(100) cleavage with Ir replacing Ti atoms at the fracture plane in titanium nitride (space group Fm-3m, No. 225) (2.79 Ir/nm² (1 per 4 in-plane primitive cells), charge-neutral cell, cleaved between planes 2.12 Å apart, Ti and N in the outermost layer of both faces) was studied in r²SCAN+rVV10 on r²SCAN geometries (remark: not checked against measurements), where its change in rigid work of separation per Ir atom relative to the pure crystal equals -1.29 eV, its peak cohesive stress in unrelaxed cleavage, approximated by the stress at r2SCAN's peak-stress opening equals 31.0 GPa and its peak traction change Δσ_max/σ_max,0 relative to the pure crystal (estimated at the r²SCAN peak opening) equals -8.7 %.